With DFT (PBE), we obtain for ordered Sc<sub>0.75</sub>In<sub>0.25</sub>N [C2/m] (under 6 GPa) a low-frequency dielectric constant of 43.4.
Calculations on Mg5 O7 Zn2 [C2/m] with r2SCAN meta-GGA yield a low-frequency dielectric constant of 12.7.
With DFT (PBE), we obtain for cubic perovskite rubidium zinc fluoride [Pm-3m] (biaxial ε<sub>∥</sub> = +1%, (111) plane) a low-frequency dielectric constant of 10.0.
Calculations on seifertite (silica) with DFT (PBEsol) yield a low-frequency dielectric constant of 10.8. As measured, SiO2 (amorphous, vitreous silica) has a static permittivity of 3.8 (293 K).